DFT results

At the r2SCAN+U shifted to the HSE06 gap level, AgCoF3 [R-3c, No. 167] shows an onset of direct absorption at 1 per μm of 4.07 eV, a theoretical onset above band gap of 1.04 eV, an onset of direct absorption at 10 per μm of 5.49 eV, a direct absorption at 589 nm of 0.00 per μm and an efficiency of an ideal solar cell 0.5 μm thick by direct absorption of 0.2 %.
At the r2SCAN+U shifted to the HSE06 gap level, CoNbO5Sr [C2/c, No. 15] shows a refractive index at long wavelengths of 2.14, an electronic permittivity of 4.59, a refractive index at 589 nm of 2.25, a birefringence at long wavelengths of 0.077, a birefringence at 589 nm of 0.104 and a Abbe number of 13.
At the r²SCAN level, Cs2LiGaF6 [P-3m1] shows a field gradient Vzz (Cs) of 4.08 ×10²¹ V/m², a field gradient's asymmetry (Cs) of 0.00, a quadrupole coupling size (Cs) of 0.338 MHz, a highest NQR line (Cs) of 0.072 MHz, a field gradient Vzz (Li) of 0.111 ×10²¹ V/m² and a field gradient's asymmetry (Li) of 0.00.
According to HSE, BiGa2Se4 [P4/nnc, No. 126] has a theoretical least direct gap of 2.86 eV, a theoretical band gap with spin-orbit coupling of 2.00 eV and a theoretical least direct gap with spin-orbit coupling of 2.18 eV.